Simulation summary

thermal ALD of Ni2Si on Ni-terminated δ-Ni2Si(100) (axes b < a < c) from Ni(CO)4, then SiH2I2, doses: 10 Pa for 2 s then 100 Pa for 10 s, with 5 s purges
functional: a mean-field microkinetic model on RPBE//rev-vdW-DF2 (worse than guessing on published processes)
remark: this model missed its lab check; growth from the precursor alone may be false; the model has no sink for the precursor's carbon, so any that stays limits growth; some by-products' volatility is assumed; saturation is unsure, as dense layers rebuild the surface; unlimited, CVD-like growth from an endless supply of gas, off the film's composition
net Ni growth per cycle at 100 °C: 59 atoms/nm²
net Si growth per cycle at 100 °C: 0.070 atoms/nm²

thermal Ni ALD on Ni(111) using Ni(Me-amd)2 followed by H2O2, doses: 10 Pa for 2 s then 100 Pa for 10 s, with 5 s purges, Me-amd: N,N'-dimethylacetamidinate
functional: a mean-field microkinetic model on rev-vdW-DF2 (worse than guessing on published processes)
remark: this model missed its lab check; may miss an oxide, with no Hubbard U; the model has no sink for the precursor's carbon, so any that stays limits growth; no growth of Ni, with solid C favoured; that may be false, as this functional puts deposition too far uphill
net Ni growth per cycle at 100 °C: 0.00 atoms/nm²